{"formula": "CdSiPBi", "sg": "I212121", "case": "+2.4% uniaxial strain along [010], other dimensions held", "xc": "CAM-B3LYP", "E(ε) − E(0) [meV atom⁻¹]": 4.460, "uniaxial normal stress (compression negative) [GPa]": 2.326}
{"formula": "TaP", "sg": "I41md", "case": "-3.6% uniaxial strain along [001]", "xc": "optB88-vdW", "E(ε) − E(0) [meV atom⁻¹]": 15.05, "uniaxial normal stress (compression negative) [GPa]": -8.582}